We ran PET-OMat-S (machine-learned potential) on ordered Si<sub>0.375</sub>Ge<sub>0.625</sub> (space group No. 215) and found that its lowest optical phonon at the zone centre (negative if imaginary) is 89.35 cm⁻¹. When Zn<sub>2</sub>CaO<sub>3</sub> (space group No. 156) is calculated with MACE-MPA-0+D3(BJ) (machine-learned potential), the lowest optical phonon at the zone centre (negative if imaginary) is 51.07 cm⁻¹. We ran CHGNet 0.3.0+D3(BJ) (machine-learned potential) on C<sub>4</sub>H<sub>11</sub>NO<sub>2</sub> (space group No. 14) (at 1.5 GPa) and found that its lowest optical phonon at the zone centre (negative if imaginary) is 65.93 cm⁻¹. We ran rigid-ion Morse (force field) on SnSiO4 (space group F-43m) and found that its lowest optical phonon at the zone centre (negative if imaginary) is 76.63 cm⁻¹. When BiLu<sub>4</sub>SbS<sub>4</sub> (space group No. 123) is calculated with MACE-MPA-0 (machine-learned potential) (remark: doubtful: it relaxed to a cell whose proportions differ from the given one's by over 8%), the lowest optical phonon at the zone centre (negative if imaginary) is -58.90 cm⁻¹. We ran MACE-MPA-0 (machine-learned potential) on GaIn<sub>4</sub>B<sub>2</sub>P<sub>7</sub> (space group No. 44) and found that its lowest optical phonon at the zone centre (negative if imaginary) is 46.28 cm⁻¹. When Cd<sub>2</sub>MgSbBi (space group No. 36) is calculated with DFT-PBEsol, the lowest optical phonon at the zone centre (negative if imaginary) is 19.20 cm⁻¹. We ran EAM (force field) on AgPd<sub>2</sub>Mg (space group No. 225) and found that its lowest optical phonon at the zone centre (negative if imaginary) is 123.1 cm⁻¹. When Pb<sub>2</sub>CsF<sub>5</sub> (space group No. 139) is calculated with DFT (LDA), the lowest optical phonon at the zone centre (negative if imaginary) is 47.91 cm⁻¹. When Al2AsSb (space group R3m) is calculated with SevenNet-l3i5 (machine-learned potential), the lowest optical phonon at the zone centre (negative if imaginary) is 43.56 cm⁻¹. When In<sub>2</sub>ZnGeO<sub>6</sub> (space group No. 164) is calculated with rev-vdW-DF2, the lowest optical phonon at the zone centre (negative if imaginary) is 15.99 cm⁻¹. We ran SevenNet-0 (machine-learned potential) on Ni<sub>3</sub>Pt<sub>4</sub>CoSi<sub>4</sub> (space group No. 6) and found that its lowest optical phonon at the zone centre (negative if imaginary) is 45.48 cm⁻¹.